Simulation summary

- TlScSe$_{2}$ in No. 194: HSE06 calculated bandgap energy 1.15 eV
- Si$_{2}$Te$_{3}$ in No. 1: HSE06 calculated bandgap energy 2.56 eV; vs measured: Si2Te3 (P-31c): band gap 2.2 eV